r2SCAN meta-GGA gives Mo$_3$WN$_2$ (space group No. 12) (-1% biaxial strain in the (010) plane) a longest distance from N to its first shell of neighbours of 2.136 Å and a strain normal to the (010) plane of 0.645 %.